Q: What does DFT-r2SCAN give for pyrochlore Eu2Pt2O7?
A: The density of electronic states at εF is 0.46 per eV per atom.

Q: What does DFT-r2SCAN give for LaAu11Al (space group C2/m, no. 12)?
A: The density of electronic states at εF is 0.28 per eV per atom.

Task: estimate the DFT-r2SCAN result for La4CO3 (space group P2/c).
Answer: density of electronic states at εF 0.31 per eV per atom

Q: What does DFT-r2SCAN give for BaPtAg2In4 (space group R-3m, no. 166)?
A: The density of electronic states at εF is 0.38 per eV per atom.